tetragonal STO, substitutional silver on the titanium site (Ag_Ti), charge -2, spin 1/2, about Ci symmetry, nucleus: O with 2 Ti at 1.88 to 2.01 Å and 2 Sr at 2.57 to 2.65 Å, 5.9 Å from the atom with the most spin, mean of 2 alike by hybrid DFT (HSE06) (remark: some of the distortion may be the host's own) → isotropic ¹⁷O hyperfine coupling a -2.42 MHz, axial ¹⁷O hyperfine coupling b (A∥ = a + 2b) -0.63 MHz, quadrupole coupling eQVzz/h of ¹⁷O -0.86 MHz, field-gradient asymmetry η 0.31, net spin on the atom (in its Voronoi cell) 0.003 electrons, net p spin on the atom (in its PAW sphere) 0.003 electrons
Hf0.5Zr0.5O2:Ba (Pca2₁, 3.12% cation-site substitution, 1.56% of O sites vacant for charge balance), (111) epitaxial film, biaxial strain of 0%, alloy modelled by one Zr16Hf15BaO63 SQS, spatially uniform switching where the spacer layers turn polar and the polar layers turn into spacers by DFT (r2SCAN) (remark: not checked against measurements) → switching barrier 63.8 meV per formula unit, energy of the reversed state relative to the start, with the dopants left in place 26.1 meV per formula unit, spontaneous polarization (half the charge switched along c) 47.1 μC/cm²
the gas-phase ligand exchange HfF4 + SnCl4 → HfClF3 + SnCl3F by transition-state theory with Eckart tunneling on PW6B95-D3(BJ)//ωB97X-D3(BJ) (remark: not checked against measurements; overstated, as the saddle lies below the reactants) → log10 of the rate constant in cm³ molecule⁻¹ s⁻¹ (100 °C, high-pressure limit) -15.8, log10 of the rate constant in cm³ molecule⁻¹ s⁻¹ (200 °C, high-pressure limit) -14.3, log10 of the rate constant in cm³ molecule⁻¹ s⁻¹ (300 °C, high-pressure limit) -13.8, log10 of the rate constant in cm³ molecule⁻¹ s⁻¹ (400 °C, high-pressure limit) -13.7
the reaction Ni(tmeda)(CH3)Cl* → Ni(tmeda)Cl* + CH3* on Al-terminated Ni2Al3(10-11), tmeda: tetramethylethylenediamine by harmonic transition-state theory on rev-vdW-DF2 (remark: this method missed its lab check on barriers) → log10 of the backward rate constant in s⁻¹ (300 °C, per site at unit coverages) 2.6